Computed values

RPBE run on Th diffusion along the Σ3(111)[1-10] symmetric tilt GB in fcc Ir (remark: the same calculation in r2SCAN missed its lab check) finished: energy of the substitutional Th above the most stable state of Th there = 0.00 eV, energy of the pair of substitutional Th and a vacancy on Ir sites above the most stable state of Th there = 0.34 eV